Relaxed structures from a DFT study of interstitial Ti at the perfect screw dislocation in Si (Fd-3m)

They can include metastable forms and reference structures, such as a clean host or a free molecule. Learned potentials proposed many of the starting structures, and made any amorphous part.

The defect in the dipole's cell (Si576Ti, charge -2, net moment 0.1 μB), relaxed in r2SCAN:
577
Lattice="20.3435 -18.8596 1.9249 19.8426 18.8596 -1.9245 0 0 15.3992" pbc="T T T"
Si 28.89 9.829 -0.936
Si 13.279 6.613 -0.653
Si 13.281 8.971 -0.736
Si 26.653 9.089 -0.718
Si 15.502 9.773 -0.585
Si 15.499 12.133 -0.568
Si 24.413 13.009 -0.576
Si 17.767 5.866 -0.478
Si 24.436 5.931 -0.52
Si 19.984 6.677 -0.457
Si 19.976 9.034 -0.506
Si 22.197 9.842 -0.538
Si 22.19 12.201 -0.491
Si 17.72 12.931 -0.468
Si 17.796 3.513 -0.329
Si 17.698 15.287 -0.34
Si 19.91 16.102 -0.303
Si 13.576 -0.456 0.048
Si 26.673 -0.374 0.05
Si 15.744 0.357 -0.03
Si 22.272 0.412 -0.037
Si 39.068 0.387 0.005
Si 19.847 18.453 -0.043
Si 5.59 0.438 0.079
Si 24.65 -3.51 0.39
Si 13.513 -2.813 0.363
Si 28.773 0.558 0.402
Si 5.481 2.781 0.358
Si 34.526 3.486 0.408
Si 26.871 -2.704 0.528
Si 32.306 2.679 0.548
Si 11.324 -3.697 0.65
Si 7.715 3.502 0.606
Si 11.31 -6.015 0.727
Si 7.709 5.875 0.696
Si 29.152 -6.682 0.815
Si 30.004 6.711 0.893
Si 9.926 9.004 0.949
Si 9.925 6.642 1.035
Si 30.016 9.061 0.952
Si 9.056 -6.675 1.055
Si 31.383 -5.944 1.132
Si 31.386 -3.587 1.185
Si 27.76 3.685 1.244
Si 27.761 6.009 1.187
Si 12.167 9.736 1.16
Si 25.543 9.862 1.25
Si 12.204 2.675 1.337
Si 14.41 5.836 1.318
Si 25.543 12.223 1.307
Si 6.764 -2.666 1.38
Si 16.635 6.633 1.418
Si 23.322 6.709 1.414
Si 16.63 8.987 1.354
Si 23.318 9.067 1.375
Si 18.848 9.799 1.416
Si 14.387 12.892 1.356
Si 4.545 -3.488 1.498
Si 33.599 -2.806 1.48
Si 25.573 2.796 1.542
Si 14.426 3.48 1.476
Si 21.104 5.901 1.481
Si 18.84 12.156 1.453
Si 21.057 12.964 1.455
Si 10.287 -0.55 1.605
Si 18.918 2.731 1.635
Si 21.129 3.545 1.619
Si 21.028 15.318 1.595
Si 33.568 -0.46 1.844
Si 23.344 -0.382 1.934
Si 2.193 0.413 1.91
Si 12.408 0.353 1.882
Si 18.99 0.383 1.916
Si 25.509 0.437 1.88
Si 35.761 0.362 1.926
Si 16.786 -0.434 1.959
Si 6.67 -0.342 2.028
Si 19.156 -16.12 2.185
Si 21.367 -15.307 2.205
Si 21.288 -3.542 2.208
Si 16.842 -2.786 2.188
Si 21.348 -12.953 2.336
Si 19.096 -6.701 2.34
Si 21.315 -5.896 2.347
Si 14.629 -3.587 2.295
Si 23.498 -2.727 2.252
Si 35.663 2.707 2.277
Si 4.356 3.569 2.286
Si 16.885 -12.214 2.385
Si 23.566 -12.152 2.407
Si 16.88 -9.857 2.432
Si 23.569 -9.795 2.437
Si 19.102 -9.057 2.385
Si 14.639 -5.94 2.427
Si 14.661 -13.012 2.484
Si 25.796 -6.636 2.501
Si 10.158 -2.77 2.518
Si 12.414 -9.075 2.641
Si 25.789 -8.99 2.568
Si 12.421 -6.729 2.642
Si 28.046 -3.502 2.553
Si 31.157 3.496 2.588
Si 28.032 -5.87 2.678
Si 8.811 2.859 2.653
Si 31.151 5.861 2.726
Si 28.785 0.587 2.85
Si 8.706 0.554 2.932
Si 28.89 9.848 2.925
Si 7.935 -5.859 3.046
Si 11.058 5.837 3.028
Si 32.52 -6.78 3.059
Si 30.28 -2.809 3.099
Si 28.908 2.892 3.103
Si 13.287 8.963 3.128
Si 7.947 -3.492 3.161
Si 11.062 3.474 3.174
Si 13.288 6.61 3.208
Si 26.661 6.727 3.167
Si 26.661 9.083 3.152
Si 24.441 5.932 3.336
Si 19.97 9.029 3.344
Si 15.513 9.748 3.265
Si 22.191 9.837 3.312
Si 15.514 12.096 3.28
Si 24.407 13.001 3.268
Si 34.722 -3.612 3.394
Si 17.757 5.864 3.374
Si 19.976 6.673 3.393
Si 22.186 12.194 3.358
Si 17.722 12.926 3.386
Si 36.93 -2.796 3.531
Si 3.394 -2.721 3.48
Si 15.565 2.694 3.465
Si 17.781 3.508 3.52
Si 24.463 3.576 3.467
Si 17.699 15.284 3.519
Si 22.253 2.765 3.566
Si 19.906 16.1 3.555
Si 3.233 -0.382 3.827
Si 36.893 -0.444 3.804
Si 26.77 -0.329 3.763
Si 15.612 0.354 3.832
Si 32.537 0.359 3.839
Si 39.09 0.379 3.849
Si 19.821 18.448 3.847
Si 13.386 -0.46 3.932
Si 20.117 -0.404 3.867
Si 5.401 0.431 3.902
Si 22.31 0.415 3.852
Si 30.434 -0.602 3.973
Si 22.488 -16.097 4.106
Si 18.034 -15.343 4.148
Si 17.962 -3.571 4.128
Si 20.174 -2.756 4.106
Si 24.651 -3.49 4.232
Si 13.499 -2.803 4.213
Si 5.466 2.789 4.212
Si 18.01 -12.987 4.288
Si 24.685 -12.938 4.334
Si 20.23 -12.181 4.273
Si 20.226 -9.824 4.311
Si 22.448 -9.021 4.348
Si 15.763 -6.725 4.339
Si 22.446 -6.661 4.295
Si 17.982 -5.925 4.26
Si 26.872 -2.669 4.341
Si 34.524 3.486 4.264
Si 15.762 -9.081 4.374
Si 24.669 -5.854 4.383
Si 32.308 2.677 4.414
Si 13.54 -12.234 4.455
Si 26.909 -12.159 4.5
Si 13.542 -9.881 4.516
Si 26.911 -9.805 4.508
Si 11.264 -3.52 4.466
Si 7.654 3.676 4.492
Si 11.269 -5.893 4.566
Si 7.666 5.993 4.562
Si 29.14 -9.056 4.744
Si 29.146 -6.699 4.664
Si 30.023 6.659 4.718
Si 9.926 9.01 4.799
Si 30.022 9.023 4.783
Si 9.051 -6.652 4.918
Si 9.919 6.655 4.88
Si 31.404 -6.047 4.957
Si 31.414 -3.729 4.992
Si 27.801 5.905 5.047
Si 12.165 9.738 5.022
Si 27.818 3.539 5.132
Si 25.531 9.873 5.096
Si 6.772 -2.697 5.202
Si 12.213 2.644 5.219
Si 14.409 5.824 5.179
Si 16.628 8.989 5.217
Si 23.313 9.065 5.224
Si 25.531 12.227 5.159
Si 14.397 12.85 5.192
Si 4.55 -3.503 5.339
Si 33.6 -2.856 5.323
Si 14.433 3.463 5.338
Si 21.1 5.902 5.329
Si 16.632 6.631 5.277
Si 23.317 6.708 5.263
Si 18.849 9.798 5.269
Si 18.844 12.155 5.306
Si 21.063 12.967 5.307
Si 25.594 2.788 5.393
Si 21.038 15.324 5.445
Si 8.691 0.529 5.454
Si 18.912 2.732 5.479
Si 21.123 3.547 5.464
Si 33.661 -0.503 5.678
Si 6.571 -0.374 5.735
Si 18.983 0.381 5.739
Si 25.725 0.449 5.726
Si 16.79 -0.438 5.76
Si 23.494 -0.368 5.783
Si 35.814 0.348 5.78
Si 2.185 0.408 5.816
Si 12.305 0.322 5.878
Si 19.158 -16.13 6.038
Si 16.836 -2.787 6.03
Si 21.37 -15.319 6.055
Si 14.624 -3.594 6.139
Si 21.306 -3.53 6.061
Si 23.523 -2.715 6.108
Si 35.655 2.689 6.129
Si 4.349 3.565 6.144
Si 21.35 -12.963 6.187
Si 16.883 -12.213 6.237
Si 19.104 -9.052 6.237
Si 19.102 -6.696 6.194
Si 21.323 -5.887 6.199
Si 14.661 -13.014 6.343
Si 23.569 -12.161 6.258
Si 16.882 -9.855 6.284
Si 23.566 -9.805 6.286
Si 25.79 -6.662 6.344
Si 14.638 -5.948 6.267
Si 25.793 -9.025 6.411
Si 12.413 -6.727 6.442
Si 28.008 -3.51 6.372
Si 30.344 -0.602 6.428
Si 8.82 2.75 6.361
Si 12.41 -9.083 6.459
Si 28.012 -5.879 6.519
Si 10.165 -2.878 6.511
Si 31.142 3.484 6.459
Si 31.142 5.854 6.585
Si 30.264 -2.903 6.822
Si 10.27 -0.573 6.784
Si 28.891 9.822 6.759
Si 32.515 -6.781 6.929
Si 7.916 -5.853 6.906
Si 11.042 5.84 6.872
Si 7.915 -3.491 7.041
Si 28.944 2.738 7.036
Si 11.031 3.474 6.998
Si 26.657 6.728 6.978
Si 13.281 8.962 6.985
Si 26.657 9.077 6.978
Si 13.279 6.607 7.059
Si 15.504 9.762 7.127
Si 15.503 12.118 7.149
Si 24.412 13.009 7.127
Si 34.737 -3.674 7.216
Si 17.766 5.869 7.229
Si 24.442 5.925 7.177
Si 19.984 6.677 7.246
Si 19.975 9.034 7.198
Si 22.196 9.842 7.164
Si 22.19 12.2 7.211
Si 17.721 12.924 7.237
Si 3.412 -2.721 7.325
Si 15.584 2.698 7.324
Si 24.459 3.569 7.309
Si 36.917 -2.804 7.386
Si 22.248 2.762 7.405
Si 17.795 3.515 7.375
Si 17.697 15.279 7.367
Si 19.907 16.099 7.4
Si 32.335 0.311 7.486
Si 13.574 -0.456 7.749
Si 36.825 -0.455 7.706
Si 3.366 -0.379 7.685
Si 20.104 -0.405 7.694
Si 15.741 0.358 7.672
Si 22.316 0.41 7.657
Si 39.025 0.371 7.724
Si 19.836 18.451 7.66
Si 26.794 -0.337 7.758
Si 5.592 0.439 7.783
Si 28.972 0.52 7.89
Si 22.478 -16.098 7.971
Si 18.025 -15.349 7.999
Si 17.957 -3.567 7.975
Si 20.171 -2.757 7.951
Si 18.005 -12.993 8.138
Si 20.226 -12.186 8.12
Si 22.449 -6.665 8.144
Si 17.975 -5.923 8.109
Si 24.668 -3.498 8.081
Si 13.512 -2.813 8.063
Si 5.482 2.782 8.06
Si 34.492 3.452 8.115
Si 24.683 -12.94 8.195
Si 20.225 -9.829 8.16
Si 15.756 -9.081 8.225
Si 22.447 -9.023 8.196
Si 15.755 -6.725 8.189
Si 24.672 -5.86 8.229
Si 26.89 -2.683 8.216
Si 13.527 -12.226 8.308
Si 11.324 -3.698 8.349
Si 32.269 2.624 8.269
Si 7.716 3.505 8.307
Si 26.899 -12.143 8.398
Si 13.528 -9.862 8.363
Si 26.904 -9.795 8.385
Si 11.31 -6.016 8.426
Si 7.709 5.879 8.397
Si 29.133 -6.695 8.509
Si 29.137 -9.053 8.595
Si 30.016 6.675 8.571
Si 9.923 9.012 8.65
Si 30.021 9.033 8.635
Si 9.925 6.649 8.736
Si 9.057 -6.68 8.753
Si 31.367 -5.981 8.793
Si 31.339 -3.639 8.846
Si 27.767 3.647 8.922
Si 27.772 5.978 8.879
Si 12.157 9.766 8.865
Si 25.546 9.855 8.946
Si 12.205 2.675 9.039
Si 14.411 5.838 9.028
Si 25.546 12.218 9.004
Si 33.577 -2.926 9.098
Si 6.764 -2.663 9.082
Si 16.634 6.638 9.126
Si 23.328 6.705 9.111
Si 16.628 8.994 9.069
Si 23.321 9.063 9.073
Si 18.848 9.8 9.12
Si 14.373 12.914 9.054
Si 4.546 -3.488 9.2
Si 25.578 2.79 9.239
Si 14.427 3.481 9.181
Si 21.108 5.899 9.179
Si 18.84 12.156 9.158
Si 21.057 12.964 9.157
Si 10.288 -0.55 9.305
Si 18.922 2.73 9.333
Si 21.134 3.543 9.316
Si 21.028 15.318 9.296
Si 33.408 -0.621 9.438
Si 23.398 -0.381 9.631
Si 35.606 0.33 9.635
Si 2.186 0.413 9.61
Si 12.408 0.353 9.582
Si 18.998 0.381 9.606
Si 25.581 0.436 9.583
Si 16.791 -0.436 9.653
Si 6.676 -0.34 9.728
Ti 30.79 -0.302 9.77
Si 19.134 -16.134 9.898
Si 21.35 -15.316 9.91
Si 21.299 -3.542 9.907
Si 16.843 -2.788 9.887
Si 21.339 -12.96 10.038
Si 19.097 -6.705 10.04
Si 21.317 -5.898 10.046
Si 14.628 -3.59 9.993
Si 23.515 -2.729 9.951
Si 35.596 2.686 10.003
Si 4.356 3.572 9.985
Si 16.867 -12.231 10.086
Si 23.56 -12.156 10.108
Si 16.873 -9.869 10.132
Si 23.566 -9.798 10.137
Si 19.097 -9.064 10.085
Si 14.638 -5.944 10.125
Si 14.64 -13.037 10.189
Si 25.797 -6.634 10.197
Si 28.071 -3.484 10.218
Si 10.158 -2.771 10.217
Si 12.414 -9.086 10.334
Si 25.786 -8.989 10.266
Si 12.421 -6.738 10.338
Si 31.124 3.496 10.31
Si 28.028 -5.853 10.372
Si 8.815 2.863 10.352
Si 31.134 5.86 10.437
Si 8.71 0.558 10.632
Si 28.894 9.834 10.614
Si 7.936 -5.862 10.743
Si 30.264 -2.65 10.672
Si 11.059 5.845 10.728
Si 32.497 -6.739 10.763
Si 28.871 2.872 10.812
Si 13.278 8.99 10.831
Si 26.665 9.072 10.845
Si 7.948 -3.494 10.859
Si 11.065 3.48 10.874
Si 13.285 6.629 10.91
Si 26.67 6.713 10.861
Si 28.757 0.563 11.003
Si 24.446 5.929 11.034
Si 19.973 9.028 11.044
Si 15.503 9.779 10.972
Si 22.194 9.836 11.01
Si 15.495 12.137 10.992
Si 24.409 12.999 10.965
Si 34.694 -3.586 11.086
Si 17.76 5.862 11.075
Si 19.979 6.672 11.091
Si 22.188 12.193 11.057
Si 17.715 12.936 11.086
Si 36.911 -2.793 11.225
Si 3.394 -2.72 11.18
Si 15.567 2.691 11.164
Si 17.784 3.506 11.218
Si 24.466 3.575 11.164
Si 17.69 15.293 11.214
Si 22.256 2.763 11.262
Si 19.902 16.104 11.251
Si 3.24 -0.38 11.52
Si 36.837 -0.442 11.489
Si 15.614 0.351 11.527
Si 22.315 0.412 11.533
Si 39.052 0.379 11.533
Si 19.824 18.454 11.521
Si 13.388 -0.462 11.629
Si 20.121 -0.406 11.555
Si 26.705 -0.377 11.553
Si 5.406 0.435 11.598
Si 32.489 0.537 11.599
Si 22.487 -16.097 11.806
Si 17.965 -3.573 11.825
Si 20.178 -2.758 11.802
Si 17.988 -15.369 11.855
Si 24.66 -3.505 11.933
Si 13.498 -2.805 11.911
Si 5.471 2.793 11.909
Si 17.989 -13.004 11.99
Si 24.687 -12.933 12.033
Si 20.213 -12.194 11.972
Si 20.218 -9.834 12.011
Si 22.442 -9.029 12.047
Si 15.762 -6.727 12.037
Si 22.443 -6.669 11.995
Si 17.981 -5.927 11.958
Si 26.891 -2.711 12.046
Si 34.49 3.542 11.986
Si 15.757 -9.083 12.072
Si 24.667 -5.865 12.083
Si 13.527 -12.239 12.161
Si 26.912 -12.149 12.199
Si 13.536 -9.885 12.213
Si 26.917 -9.792 12.207
Si 11.264 -3.524 12.164
Si 32.251 2.792 12.192
Si 7.658 3.683 12.191
Si 11.27 -5.898 12.262
Si 7.671 6.002 12.26
Si 29.146 -9.029 12.442
Si 29.151 -6.666 12.356
Si 30.013 6.67 12.433
Si 9.931 9.03 12.495
Si 30.017 9.029 12.485
Si 9.053 -6.663 12.61
Si 31.383 -5.915 12.638
Si 31.367 -3.559 12.632
Si 30.394 0.412 12.582
Si 9.924 6.671 12.578
Si 12.157 9.797 12.715
Si 27.805 3.55 12.849
Si 27.79 5.914 12.763
Si 25.535 9.871 12.791
Si 6.774 -2.697 12.9
Si 12.214 2.644 12.917
Si 14.41 5.826 12.872
Si 16.627 8.995 12.911
Si 23.316 9.065 12.923
Si 25.533 12.225 12.854
Si 14.376 12.932 12.901
Si 4.551 -3.503 13.037
Si 33.572 -2.76 13.002
Si 14.435 3.464 13.034
Si 21.102 5.901 13.026
Si 16.632 6.635 12.973
Si 23.319 6.708 12.959
Si 18.849 9.801 12.966
Si 18.843 12.159 13.001
Si 21.063 12.969 13.003
Si 25.584 2.791 13.099
Si 21.037 15.326 13.139
Si 8.693 0.53 13.152
Si 18.913 2.729 13.176
Si 21.125 3.546 13.161
Si 6.572 -0.373 13.433
Si 33.627 -0.409 13.392
Si 18.981 0.378 13.428
Si 25.638 0.446 13.447
Si 16.789 -0.44 13.454
Si 23.435 -0.376 13.494
Si 2.189 0.412 13.501
Si 35.806 0.373 13.476
Si 12.307 0.321 13.576
Si 19.148 -16.13 13.733
Si 16.836 -2.789 13.726
Si 21.364 -15.321 13.75
Si 14.624 -3.595 13.837
Si 21.305 -3.534 13.759
Si 23.523 -2.722 13.805
Si 35.662 2.719 13.815
Si 4.353 3.569 13.839
Si 21.348 -12.964 13.883
Si 16.886 -12.194 13.94
Si 19.106 -9.046 13.936
Si 19.103 -6.692 13.893
Si 21.322 -5.889 13.898
Si 23.568 -12.161 13.956
Si 16.886 -9.842 13.984
Si 23.567 -9.805 13.986
Si 25.793 -6.661 14.047
Si 14.638 -5.948 13.966
Si 14.666 -12.972 14.057
Si 25.795 -9.023 14.112
Si 12.412 -6.726 14.14
Si 28.008 -3.516 14.093
Si 8.822 2.752 14.059
Si 12.407 -9.082 14.158
Si 28.019 -5.878 14.226
Si 10.166 -2.88 14.21
Si 31.115 3.566 14.198
Si 31.13 5.915 14.323
Si 10.272 -0.574 14.482
Si 32.495 -6.7 14.616
Si 7.919 -5.858 14.601
Si 30.261 -2.905 14.575
Si 11.043 5.843 14.567
Si 7.917 -3.494 14.738
Si 30.428 -0.603 14.688
Si 11.032 3.476 14.694
Si 26.645 6.745 14.682
Si 28.924 2.751 14.768
Si 34.701 -3.566 14.929
Si 3.412 -2.721 15.021
Si 15.585 2.696 15.02
Si 24.451 3.576 15.012
Si 36.918 -2.779 15.081
Si 22.24 2.765 15.108
Si 3.363 -0.378 15.377
Si 20.075 -0.406 15.396
Si 36.883 -0.429 15.371
Si 32.472 0.346 15.359
Si 20.167 -2.757 15.648
Si 22.483 -16.095 15.662
Si 18.032 -15.336 15.693
Si 17.955 -3.566 15.673
Si 18.013 -12.982 15.834
Si 20.231 -12.181 15.818
Si 22.444 -6.667 15.845
Si 17.975 -5.92 15.808
Si 24.688 -12.936 15.892
Si 20.227 -9.825 15.858
Si 15.758 -9.072 15.925
Si 22.448 -9.024 15.896
Si 15.755 -6.718 15.889
Si 24.667 -5.868 15.932
Si 13.526 -12.198 16.018
Si 26.905 -12.137 16.097
Si 13.528 -9.843 16.067
Si 26.911 -9.787 16.085
Si 29.148 -9.043 16.298
